Computed values

formula, space group, theory, elastic constant C11 [GPa], elastic constant C12 [GPa], elastic constant C44 [GPa]
NdMg3, Fm-3m, r²SCAN, 64.3, 28.9, 42.9